First-principles data

According to DFT (PBEsol), randomly distributed O interstitials in titanium disilicide (TiSi2) [Fddd] (N_defects/N_sites = 6.2/100) (remark: the interstitials may not be on their most stable site) has a d_min(O–O) of 2.53 Å, a smallest separation between any oxygen atom and its nearest titanium neighbour of 1.96 Å, a smallest separation between any oxygen atom and its nearest silicon neighbour of 1.69 Å, a d_min(Ti–Ti) of 3.06 Å, a smallest separation between any titanium atom and its nearest silicon neighbour of 2.42 Å and a d_min(Si–Si) of 2.30 Å.

According to DFT (PBEsol), randomly distributed O_N substitutional defects in tantalum(III) nitride (TaN) [P-6m2] (c = 5.9/100 per lattice site, or 12% relative to N sites only) has a d_min(O–O) of 2.86 Å, a smallest separation between any oxygen atom and its nearest nitrogen neighbour of 2.86 Å, a smallest separation between any oxygen atom and its nearest tantalum neighbour of 2.21 Å, a d_min(N–N) of 2.87 Å, a smallest separation between any nitrogen atom and its nearest tantalum neighbour of 2.17 Å and a d_min(Ta–Ta) of 2.82 Å.

At the DFT (PBEsol) level, Ir65O35 in the amorphous state (melted and then quenched) (remark: its elements have begun to separate, so it may depend on the cell's size; a learned potential made the glass) shows a minimum O–O nearest-neighbour separation of 2.26 Å, a minimum O–Ir pair distance r_min of 1.81 Å and a minimum Ir–Ir nearest-neighbour separation of 2.41 Å.

At the DFT (PBEsol) level, randomly placed interstitial O atoms in IrSi [Pnma] (6.0 per 100 lattice sites) shows a d_min(O–O) of 3.36 Å, a smallest separation between any oxygen atom and its nearest iridium neighbour of 2.06 Å, a smallest separation between any oxygen atom and its nearest silicon neighbour of 1.66 Å, a d_min(Ir–Ir) of 2.66 Å, a smallest separation between any iridium atom and its nearest silicon neighbour of 2.23 Å and a d_min(Si–Si) of 2.44 Å.

According to DFT (PBEsol), randomly distributed O interstitials in tungsten silicide (WSi2) [I4/mmm] (N_defects/N_sites = 5.8/100) has a d_min(O–O) of 2.23 Å, a smallest separation between any oxygen atom and its nearest tungsten neighbour of 2.02 Å, a smallest separation between any oxygen atom and its nearest silicon neighbour of 1.63 Å, a d_min(W–W) of 2.89 Å, a smallest separation between any tungsten atom and its nearest silicon neighbour of 2.36 Å and a d_min(Si–Si) of 2.31 Å.

According to DFT (PBEsol), randomly distributed O interstitials in nickel disilicide (NiSi2) [Fm-3m] (N_defects/N_sites = 5.8/100) (remark: not fully relaxed) has a d_min(O–O) of 2.48 Å, a smallest separation between any oxygen atom and its nearest nickel neighbour of 1.88 Å, a smallest separation between any oxygen atom and its nearest silicon neighbour of 1.65 Å, a d_min(Ni–Ni) of 3.33 Å, a smallest separation between any nickel atom and its nearest silicon neighbour of 2.13 Å and a d_min(Si–Si) of 2.31 Å.

According to DFT (PBEsol), randomly placed O atoms on N sites in Mo2N [I41/amd] (6.2 per 100 lattice sites, or 19% of the N sites) (remark: the perfect host distorts too; even the perfect host changes shape in PBEsol, so it may not keep this structure) has a d_min(O–O) of 2.62 Å, a smallest separation between any oxygen atom and its nearest nitrogen neighbour of 2.66 Å, a smallest separation between any oxygen atom and its nearest molybdenum neighbour of 2.07 Å, a d_min(N–N) of 2.73 Å, a smallest separation between any nitrogen atom and its nearest molybdenum neighbour of 2.01 Å and a d_min(Mo–Mo) of 2.62 Å.